compound, symmetry, system, method, remark, result
zinc-blende GaAs, #216, "As-site vacancy (V_As), total magnetic moment 1 μB for q = 0 and 0 μB for q = -1", r2SCAN meta-GGA, one charge is never the lowest (negative U); one vibration describes it poorly; from an extrapolated curve; such values missed their lab check, Huang–Rhys factor S for relaxation in charge state 0 from the geometry of charge state -1 40
monoclinic HfO2, P21/c, "Sr on Hf's site next to interstitial H, net spin 1 μB at charge -2 and 0 μB at charge -3", DD-r2SCAN, one charge is never the lowest (negative U); the pair isn't bound at some charges; one vibration describes it poorly; such values missed their lab check, Huang–Rhys factor S for relaxation in charge state -2 from the geometry of charge state -3 61; effective vibrational quantum ħΩ at charge -2 along the generalized coordinate Q between charge states -2 and -3 25 meV; Huang–Rhys factor S for relaxation in charge state -3 from the geometry of charge state -2 66; effective vibrational quantum ħΩ at charge -3 along the generalized coordinate Q between charge states -2 and -3 32 meV; emission bandwidth at 0 K for electron capture by a center of charge -2 0.59 eV